Computed values

HSE06 hybrid DFT predicts that the (100) facet of GeSi₃ [C2/m] (slab thickness 18.9 Å, H-passivated) has a VBM depth below vacuum of 4.99 eV. DFT (PBE) predicts that a carbon substitutional on nitrogen (site 2 of 2) in beta-Si₃N₄ (1 out of 16) has a total magnetization of the cell of 0.999 Bohr magnetons and a largest single-site spin moment (m_max) of 0.354 Bohr magnetons.